First-principles data

Within r2SCAN, CaIr12B6 (space group R-3m) is found to have a volume of 12.9 Å³/atom.